First-principles data

Ag$_2$AuCa$_3$Pt$_3$Sr$_3$ [C2, monoclinic], biaxially strained by +2.4% in the (100) plane; HSE06 hybrid DFT; volume 27.7 Å³/atom
Au2InSi3 [P-4m2]; MS2; volume 19.3 Å³/atom
Be$_3$Se$_4$Zn [P-43m, cubic], pressure: 10 GPa; vdW-DF3-opt1; volume 16.5 Å³/atom
BiCa$_2$P$_2$SbSr$_2$Zn$_2$ [Cm, monoclinic]; r2SCAN meta-GGA; volume 26.9 Å³/atom